Calculated properties

We ran hybrid DFT (HSE06) on a neutral lutetium-site vacancy in rhombohedral LuYO₃ (R3c, #161) (30-atom supercell) and found that its computed max. energy gap near EF is 3.317 eV, its computed gap between the highest occupied and lowest unoccupied levels is 1.643 eV, its cell spin magnetic moment is 3 Bohr magnetons and its maximum spin magnetic moment on a single atom is 0.825 Bohr magnetons. When Ba3CaFe2O9 (P-3m1) is calculated with DD-PBE0, the computed max. energy gap near EF is 1.748 eV, the computed gap between the highest occupied and lowest unoccupied levels is 1.748 eV and the maximum spin magnetic moment on a single atom is 2.373 Bohr magnetons. When cubic IrFr₃F₆ (Fm3̄m, #225) is calculated with DFT (r2SCAN), the computed max. energy gap near EF is 2.751 eV and the computed gap between the highest occupied and lowest unoccupied levels is 2.751 eV. When BaSn5Te6 (C2/m) is calculated with hybrid DFT (HSE06), the computed max. energy gap near EF is 0.850 eV and the computed gap between the highest occupied and lowest unoccupied levels is 0.850 eV. When tellurium substituting for antimony (next to 1 Ga and 3 In) in orthorhombic AlGa₄In₂Sb₇ (Imm2, #44) (1 in every 14 substituted) is calculated with hybrid DFT (HSE06), the computed max. energy gap near EF is 0.568 eV and the computed gap between the highest occupied and lowest unoccupied levels is 0.000 eV. When CsRb2Ag3As2 (R-3m) is calculated with mTASK, the computed max. energy gap near EF is 2.292 eV and the computed gap between the highest occupied and lowest unoccupied levels is 2.292 eV. We ran DFT (PBEsol) on sulfur substituting for oxygen (6-fold site) in trigonal MgSr₂BaSi₂O₈ (P3̄m1, #164) (1 in every 24 substituted) and found that its computed max. energy gap near EF is 4.564 eV and its computed gap between the highest occupied and lowest unoccupied levels is 4.564 eV. We ran DFT (PBEsol) on aluminum substituting for copper in stannite-type SnZnCu₂Se₄ (1 in every 8 substituted) and found that its computed max. energy gap near EF is 0.269 eV and its computed gap between the highest occupied and lowest unoccupied levels is 0.000 eV. As measured, undoped SnZnCu2Se4 (I-4) has a band gap of 1.0 eV (direct). When antimony substituting for tellurium in a sheet of Pt₃TeSe₅ (1 in every 4 substituted) is calculated with DFT (r2SCAN), the computed max. energy gap near EF is 1.260 eV and the computed gap between the highest occupied and lowest unoccupied levels is 0.000 eV. When zinc substituting for gallium (site 2 of 2) in orthorhombic Ga₄BaO₇ (Pmn2₁, #31) (1 in every 16 substituted) is calculated with DFT (PBEsol), the computed max. energy gap near EF is 2.684 eV and the computed gap between the highest occupied and lowest unoccupied levels is 0.015 eV. When a neutral selenium antisite on the lead site (site 1 of 2) in monoclinic Pb₄MgSe₅ (C2/m, #12) (30-atom supercell) is calculated with DFT (PBEsol) (remark: doubtful: this method may have relaxed the cell to another structure than the given one), the computed max. energy gap near EF is 0.311 eV and the computed gap between the highest occupied and lowest unoccupied levels is 0.311 eV. We ran hybrid DFT (HSE06) on tin substituting for germanium (site 4 of 4) in triclinic Gd₂Ge₂O₇ (P1, #1) (1 in every 8 substituted) and found that its computed max. energy gap near EF is 5.030 eV, its computed gap between the highest occupied and lowest unoccupied levels is 5.030 eV, its cell spin magnetic moment is 56 Bohr magnetons and its maximum spin magnetic moment on a single atom is 6.850 Bohr magnetons. When a neutral zinc antisite on the beryllium site (site 1 of 2) in monoclinic Zn₃Cd₂Be₂S₇ (Cm, #8) (42-atom supercell) is calculated with hybrid DFT (HSE06), the computed max. energy gap near EF is 3.242 eV and the computed gap between the highest occupied and lowest unoccupied levels is 3.242 eV. When a neutral sulfur-site vacancy (site 5 of 5) in monoclinic Cd₆S₅Te (Cm, #8) (36-atom supercell) is calculated with hybrid DFT (HSE06), the computed max. energy gap near EF is 1.730 eV and the computed gap between the highest occupied and lowest unoccupied levels is 1.730 eV. We ran rVV10 on Ge substituting for Ga in GaI2 (C2/m) (1 in 8) and found that its computed max. energy gap near EF is 0.253 eV and its computed gap between the highest occupied and lowest unoccupied levels is 0.000 eV. When tetragonal AlGa₃In₂As₆ (P4̄m2, #115) is calculated with hybrid DFT (HSE06), the computed max. energy gap near EF is 1.034 eV and the computed gap between the highest occupied and lowest unoccupied levels is 1.034 eV. We ran hybrid DFT (HSE06) on cubic Tl₂PdCl₆ (Fm3̄m, #225) and found that its computed max. energy gap near EF is 2.283 eV and its computed gap between the highest occupied and lowest unoccupied levels is 2.283 eV. When rhombohedral MnPbNa₂Br₆ (R3, #146) is calculated with hybrid DFT (HSE06), the computed max. energy gap near EF is 3.871 eV, the computed gap between the highest occupied and lowest unoccupied levels is 3.871 eV and the maximum spin magnetic moment on a single atom is 4.673 Bohr magnetons. When trigonal Zn₆CdMgO₈ (P3m1, #156) is calculated with LMBJ, the computed max. energy gap near EF is 2.716 eV and the computed gap between the highest occupied and lowest unoccupied levels is 2.716 eV. When triclinic Cd₄MgS₃Se₂ (P1, #1) is calculated with mBEEF, the computed max. energy gap near EF is 1.933 eV and the computed gap between the highest occupied and lowest unoccupied levels is 1.933 eV. When fluorine substituting for oxygen in tetragonal IrRb₂CsO₄ (I4̄m2, #119) (1 in every 16 substituted) is calculated with DFT (r2SCAN), the computed max. energy gap near EF is 0.260 eV and the computed gap between the highest occupied and lowest unoccupied levels is 0.053 eV. We ran hybrid DFT (HSE06) on monoclinic Ga₂In₃Y₃N₈ (Pm, #6) and found that its computed max. energy gap near EF is 1.746 eV and its computed gap between the highest occupied and lowest unoccupied levels is 1.746 eV. We ran r²SCAN-L on platinum substituting for silicon in beta-Y₂Si₂O₇ (1 in every 6 substituted) (remark: doubtful) and found that its computed max. energy gap near EF is 1.367 eV. When tetragonal MgS (P4₂/mnm, #136) is calculated with hybrid DFT (HSE06), the computed max. energy gap near EF is 4.516 eV and the computed gap between the highest occupied and lowest unoccupied levels is 4.516 eV.